DFT results

formula  space group  functional  remark  enthalpy of formation [eV atom⁻¹]
orthorhombic AgAuZr2  Pmma, orthorhombic  GGA-PBEsol  -  -0.4
Mg2HgBeTe4  P3m1  GGA-PBEsol  -  -0.5
rhombohedral Pb4MgS4Se  R3m, rhombohedral  GGA-PBEsol  -  -0.7
monoclinic ZrCu2Te3  P21/m, monoclinic  r²SCAN  doubtful: it includes the strain energy of another functional's geometry  -0.6
tetragonal Co5Nb3Ti2  P4/mmm, tetragonal  HSE06  -  0.1
orthorhombic Pt6Ti2HfMg3  Cmmm, orthorhombic  optB86b-vdW  doubtful: it includes the strain energy of another functional's geometry  -0.9
C26H8Br2F14N2O4  P-1  HSE06+D3(BJ)  -  -0.7
orthorhombic InPt6Pd2  Imm2, orthorhombic  vdW-DF-cx  doubtful: it includes the strain energy of another functional's geometry  -0.2